Formula; Space group; Theory; Remark; Magnetization M [Bohr magnetons per atom]
BaCuGa; P-6m2; r²SCAN; the magnetic order is undecided; 0.2